DFT results

crystal & space group & system & theory & remark & result & measured \\
\hline
Al1 Ga2 Sb3 & Pm & V$_{\mathrm{Sb}}^{×}$ center (site 4 of 6), 24-site supercell, all Δμ = 0 relative to the elemental phases & LDA & doubtful: it includes the strain energy of another functional's geometry & formation energy 3.1 eV & - \\
dhcp K & P63/mmc & (10-10) surface, 16.3 Å film & r2SCAN & - & near-Fermi-level density of states (DOS, window half-width ≈ 0.2 eV) 0.761 states/eV per atom & - \\
HfTiC2 & R-3m & (11-20) surface, 4.7 Å film & LDA & - & calculated band gap 0.0 eV & - \\
MoTe4Br & - & neutral Mo vacancy in a sheet, 36-atom cell & PBEsol & - & valence band maximum below the vacuum level 5.0 eV & - \\
Cr1 N2 Ti1 & P4/mmm & (110) slab, 8.4 Å thick & LDA & doubtful: it includes the strain energy of another functional's geometry & surface energy γ 1.7 J/m2 & - \\
Ba1 Cs1 I3 & Pnma & (010) slab, 7.9 Å thick & r2SCAN & - & calculated minimum direct energy gap 4.070 eV & - \\
AgHf2Sb3 & P-4m2 & neutral Ag vacancy, 24-atom cell & r2SCAN & doubtful: the average over energy may be far from the value at the Fermi level itself, and can even change the other way & near-Fermi-level density of states (DOS, window half-width ≈ 0.4 eV) 0.441 states/eV per atom & - \\
wurtzite zinc monoselenide & - & (11$\bar{2}$0) slab, 8.1 Å thick & PBE & - & valence band maximum below the vacuum level 5.9 eV & ZnSe (F-43m): ionisation energy 6.82 eV (vacuum-cleaved surface) \\
Mo1 N2 Ti1 & P3m1 & O$_{\mathrm{N}}$ center (site 2 of 4), with 25% oxygen & r2SCAN & - & degree of spin polarisation around E$_F$ -4.69 %; largest local spin magnetic moment μ$_{spin}$ 0.158 μB & - \\
Hf1 O4 Sn1 & P2$_1$/c & (010) slab, 9.6 Å thick & HSE06@PBE & - & calculated band gap 4.1 eV & - \\
Mg3 Se1 Te2 & P6$_3$mc & (10$\bar{1}$0) slab, 7.8 Å thick & PBE & - & EA 3.5 eV & - \\
GeSi2 & P3m1 & neutral Si vacancy (site 1 of 8), 48-atom cell, Ge-rich & r2SCAN & doubtful: it includes the strain energy of another functional's geometry & formation energy 2.9 eV & - \\
hexagonal GST-124 & R$\bar{3}$m & (10$\bar{1}$1) slab, 7.5 Å thick & r2SCAN & - & workfunction 5.0 eV & - \\
Au1 In1 & - & film, in (110) orientation,, ~8 Å thick, outermost Au replaced by Ni & PBEsol & doubtful & near-Fermi-level density of states (DOS, window half-width ≈ 0.2 eV) 0.614 states/eV per atom & - \\
LiH & Fm-3m & (001) surface, 10.1 Å film & PBEsol+D3(BJ) & - & EA 1.6 eV & - \\
Sc2PBr2Cl & Pmmm & - & PET-MAD-S 1.6 (machine-learned potential) & - & bulk modulus K 63 GPa & - \\
C2 Si1 & P3m1 & - & PBE & - & mean atomic volume 9 Å³ per atom & - \\
Li1 Pt2 S3 & R$\bar{3}$m & - & PBEsol & - & unit-cell parameter a 7.034 Å; lattice parameter c 15.68 Å & - \\
Al1 B1 N2 & P$\bar{4}$m2 & Pb$_{\mathrm{Al}}$ center, 1 of 8 replaced & PBEsol & - & total magnetization of the cell 0.999 μB; largest local spin magnetic moment μ$_{spin}$ 0.137 μB & - \\
cinnabar mercury(II) telluride & P3$_1$21 & - & PBE & - & unit-cell parameter a 4.739 Å; lattice parameter c 10.42 Å & - \\
Fe1 Ni1 & R$\bar{3}$m & (10$\bar{1}$0) slab, 5.0 Å thick & EAM (force field) & - & surface energy γ 1.8 J/m2 & - \\
rock-salt columbium carbide & Fm$\bar{3}$m & (001) slab, 8.9 Å thick & r2SCAN & - & near-Fermi-level density of states (DOS, window half-width ≈ 0.2 eV) 0.357 states/eV per atom & - \\
niobium(IV) selenide & - & V$_{\mathrm{Nb}}^{×}$ center in a sheet, 36-site supercell & PBE & - & workfunction 5.1 eV & - \\
ordered HgSe$_{0.4}$Te$_{0.6}$ & C2 & (100) slab, 5.1 Å thick & PBE & doubtful: the cells may differ in a second way, such as a distortion that only some of them made, so their differences needn't come from the stated change & average nearest-neighbor distance 2.594 Å; z$_{max}$ − z$_{min}$ of the slab's atomic positions 4.150 Å & - \\